First-principles data

MS-PBEl run on Sc3Ir2In3 in P-62m, neutral In vacancy, 24-atom cell finished: electronic density of states near the Fermi level (within about 0.4 eV) = 0.612 states/eV per atom
hybrid DFT (HSE06) run on Fe₂PtNi₄ in Cm finished: calculated band gap Eg = 0.00 eV
DFT-LDA run on Li₂CaMgCl₆ in R3, Sc(Ca) center, substituted fraction x = 1/4 finished: cell spin magnetic moment = 1 μ_B, maximum site-projected spin moment = 0.798 μ_B
OFR2 run on YPdZn₄ in F4̄3m, Ta(Y) center, substituted fraction x = 1/4 finished: electronic density of states near the Fermi level (within about 0.4 eV) = 0.432 states/eV per atom
DFT (PBEsol) run on AgAl in Fd3̄m, Ge(Al) center, substituted fraction x = 1/16 finished: electronic density of states near the Fermi level (within about 0.4 eV) = 0.343 states/eV per atom
optB86b-vdW run on Mg3YZn3 in P63/m (remark: doubtful: it includes the strain energy of another functional's geometry) finished: formation enthalpy = -0.18 eV per atom
DFT (PBEsol) run on RbH₄VO₂F₄ in C2/c, Vac(O)⁰ center, 24-atom supercell finished: calculated largest gap near EF = 3.523 eV, calculated HOMO-LUMO energy gap ΔEHL = 0.037 eV
rev-vdW-DF2 run on Ca₂CdAs₂ in Cmc2₁, V(Ca)⁰ center (5-fold site), supercell size: 30 atoms, reference: pure elements (remark: doubtful: it includes the strain energy of another functional's geometry) finished: ΔEf = 4.11 eV
hybrid DFT (HSE06) run on Mg₃Se₂Te in Cc (remark: doubtful) finished: directionally averaged hole effective mass (harmonic mean) = 0.884 mₑ
r²SCAN+D3(BJ) run on ordered In₀.₈₇₅Ga₀.₁₂₅Se₀.₆₂₅S₀.₃₇₅ in Pm, two-dimensional structure, 1L nanosheet (remark: doubtful) finished: conduction band minimum below the vacuum level = 4.17 eV
DFT (r2SCAN) run on Mo₆IrPt in Pm3̄, Cu(Ir) center, substituted fraction x = 1/4 finished: unit-cell parameter a = 4.974 angstrom, mean dopant-site bond length (CN = 12) = 2.734 angstrom, volumetric strain based on volume per atom = -0.588 %
mBEEF run on K₃Ta₂PbO₉ in P3̄m1, V(K)⁰ center (site 1 of 2), 30-atom supercell finished: electronic density of states near the Fermi level (within about 0.4 eV) = 0.573 states/eV per atom
DFT (PBEsol) run on Ta₂Se₃ in P2₁/m finished: average distance from Se to its 3 nearest neighbors = 2.601 angstrom
DFT (r2SCAN) run on MgYSc₂Zn₄(101̄0) surface in R3̄m, slab thickness = 6.8 Å finished: surface formation energy = 1.37 J/m^2
WC run on Ag₈As in I4/mmm finished: electronic density of states near the Fermi level (within about 0.4 eV) = 0.302 states/eV per atom
PET-OMat-S (machine-learned potential) run on Fe₁₅Si in Pm3̄m, V(Fe)⁰ center (site 1 of 4), 32-atom host supercell, Fe-rich regime finished: ΔEf = 2.17 eV
DFT (r2SCAN) run on Ir₃Zn in P6̄m2 finished: electronic density of states near the Fermi level (within about 0.2 eV) = 0.863 states/eV per atom, Fermi velocity averaged over the Fermi surface = 4.294 10⁵ m/s
r²SCAN+rVV10 run on 2H-ScCuO2 in P63/mmc, V substituting for Sc, 1 in 8 finished: cell spin magnetic moment = 2 μ_B
DFT (r2SCAN) run on Ir₂Ni₅Pt₇Ag₂ in I4̄2m (remark: doubtful) finished: net magnetization = 0.53 μB/atom
TM run on HfCoSi in P4/nmm, Si(Co)⁰ center, supercell size: 24 atoms, reference: pure elements (remark: doubtful: it includes the strain energy of another functional's geometry) finished: ΔEf = 0.58 eV
MACE-MPA-0 (machine-learned potential) run on InB₃N₄ in P3m1 (remark: doubtful: it relaxed to a cell whose proportions differ from the given one's by over 8%; without LO-TO splitting) finished: highest-frequency Γ mode without LO–TO splitting = 1110 cm-1
r²SCAN+SOC run on LaRhBN(001) surface in P4/nmm, slab thickness = 14.9 Å (remark: doubtful: it includes the strain energy of another functional's geometry) finished: surface formation energy = 1.03 J/m^2
vdW-DF-C09 run on BaSrGeSe4 in P21/m, As substituting for Se (site 2 of 3), 1 in 16 finished: cell spin magnetic moment = 0.986 μ_B, maximum site-projected spin moment = 0.627 μ_B
DFT (r2SCAN) run on TaRuSi in P21/m, (010) surface, 5.6 Å film finished: ⟨dNN⟩ = 2.443 angstrom, slab thickness between the outermost nuclei = 4.500 angstrom, separation of the closest pair of atoms = 2.296 angstrom